Re<sub>6</sub>AlGe (rhenium aluminum germanide) [Pm-3] / DFT (LDA) / density of states within about 0.2 eV of the Fermi energy: 0.810 states/eV per atom
SrLaO4 [Cm], +0.75% biaxial strain in the (100) plane / DFT-HSE06 / theoretical bandgap: 0.00 eV